Simulation summary

Task: estimate the r2SCAN meta-GGA result for interstitial Al in diamond cubic Si in Fd-3m (charge +2, 1 unpaired electron).
Answer: Al self-force constant (same in all directions) 7.6 eV/Å²